We ran r2SCAN meta-GGA on trigonal Ba2La2Cu5Au [P-3m1] and found that its formation energy per atom is -0.26 eV per atom. When the (210) surface of AcAg2Cd8Tl [I41/amd] (slab: large) is calculated with RPBE (remark: relaxed again to a volume 9% larger than its try's), the E_ads(H) from RPBE is 0.07 eV, the CO adsorption energy (RPBE) is -0.49 eV and the RPBE adsorption energy difference ΔE_H − ΔE_CO is 0.55 eV. We ran r2SCAN+rVV10 on monoclinic KTi9Sn2Bi3 [C2/m] and found that its average volume per atom is 21.5 Å³/atom. We ran r2SCAN+rVV10 on monoclinic AgCuMgSiTe4 [Pc] and found that its ρ is 5.25 g/cc and its cohesive energy Ec is 3.30 eV per atom. When monoclinic CaLa8Ru27Si17C [Cm] is calculated with r2SCAN meta-GGA, the ρ is 8.18 g/cc, the energy relative to competing phases is 119 meV/atom, the cohesive energy Ec is 6.00 eV per atom and the density of states at the Fermi energy is 0.35 per eV per atom. When the Cu_i defect in orthorhombic Y3AlO6 [Cmc2_1] is calculated with r2SCAN, against HSE06's band edges, the donor depth below Ec is 1.36 eV, the acceptor charge transition level referenced to the VBM is 4.90 eV and the deepest defect level measured from the nearest band edge is 1.80 eV. We ran the study of a defect (r2SCAN, against HSE06's band edges, with one trapped carrier's self-interaction removed) on the Be_Al defect in triclinic Na4Ag4GaAl7O16 [P1] and found that its dopant formation energy ΔEf at EF = E_VBM + Eg/2 is 1.45 eV. We ran r2SCAN meta-GGA on phenakite-type Li2MoO4 and found that its formation energy per atom is -2.32 eV per atom. Experiment gives Li2MoO4 (R-3) a formation enthalpy of -363.36 kcal/mol (298 K).